Within r2SCAN with HSE06 band edges, I on the O site in B5 I1 O9 Ra2 (space group #34) (site 4c at 0.06 0.28 0.42) is found to have a N_unpaired (q = +1) of 0.00, a N_unpaired (q = 0) of 1 and a N_unpaired (q = -1) of 0.00.

Within r2SCAN with HSE06 band edges, O vacancy in Sr2Ta2O7 (space group Cmcm) (site 8f at 0 0.21 0.01) (remark: further charges may be stable; The perfect crystal gains by a distortion that a defect or a carrier set off in another calculation, so it is probably unstable at 0 K, and these numbers are for the undistorted form) is found to have a N_unpaired (q = +2) of 0.00 and a N_unpaired (q = +1) of 1.

Within r2SCAN with HSE06 band edges, N replacing O in ordered In₁.₅Ga₀.₅O₃ (space group #206) is found to have a N_unpaired (q = +3) of 2, a N_unpaired (q = +2) of 1, a N_unpaired (q = +1) of 0.00, a N_unpaired (q = 0) of 1 and a N_unpaired (q = -1) of 0.00.

Within r2SCAN with HSE06 band edges, a Sb-site vacancy in paracostibite (CoSbS) (remark: further charges may be stable) is found to have a N_unpaired (q = +1) of 4 and a N_unpaired (q = -1) of 4.

La replacing Ca in Ba2 C6 Ca1 N6 O6 (space group #148) was studied in r2SCAN with HSE06 band edges (remark: further charges may be stable), where its N_unpaired (q = +1) equals 0.00, its N_unpaired (q = -1) equals 0.00, its N_unpaired (q = -2) equals 1 and its N_unpaired (q = -3) equals 0.00.

Interstitial H in alpha-Zn2V2O7 (space group C2/c) was studied in r2SCAN with HSE06 band edges, where its N_unpaired (q = +1) equals 0.00 and its N_unpaired (q = 0) equals 1.

A La-site vacancy in La1 P6 Si2 (space group #36) (site 4a at 0 0.31 0.98) was studied in r2SCAN with HSE06 band edges (remark: further charges may be stable), where its N_unpaired (q = 0) equals 1 and its N_unpaired (q = -3) equals 0.00.

Within r2SCAN with HSE06 band edges, W replacing Ta in Ba4 O9 Ta2 (space group #176) (remark: further charges may be stable) is found to have a N_unpaired (q = +1) of 0.00, a N_unpaired (q = 0) of 1 and a N_unpaired (q = -1) of 0.00.